First-principles data

Crystal, Space group, Case, Functional, Volume [Å³/atom]
V10NiPt, P-1, -, GGA-PBEsol, 13
LaPtZn, P-6m2, -, OFR2, 22
ordered Hf1.5Zr0.5Rh, P4/mmm, -, rev-vdW-DF2, 19
ScSn, Cmcm, -, WC, 23
Al6P2AsSb3, P3m1, -, GGA-PBEsol, 25
NbNi2Si2, P4/mbm, -, GGA-PBEsol, 12
CsYTlInI6, R3, -, r2SCAN+SOC, 50
H2HgNCl, Pmma, under uniaxial strain of +0.5% in the [010] direction, r2SCAN+rVV10, 15